DFT results

Formula; Space group; System; Functional; Volume per atom [A^3/atom]
orthorhombic PdAuSn8; C222; ε_[010] = -1.6%, uniaxial; MACE-MPA-0 (machine-learned potential); 25.3
orthorhombic W2Ge; Ibam; -; DFT (PBE); 15.6